Calculated properties

Formula	Case	Functional	Remark	IR intensity per cell from the dynamic dipole normal to the surface [km/mol]
α-cristobalite SiO2(101) with 4.9 single silanols per nm²	band of the Si-O stretch of OH bonded to Si (mixed with the bend of OH bonded to Si; motion of the slab's own bonds; 6 modes per cell) at the reacting site after the step O-SiMe3* + [AlMe2(OiPr)]2 → O-Al2Me3(OiPr)2* + SiMe4 (earlier: SiMe3(NMe2) binds at O-H and loses NMe2 as HNMe2), 1.6 nm² cell	DFT (PBEsol)	not checked against measurements; the product may have lower forms	290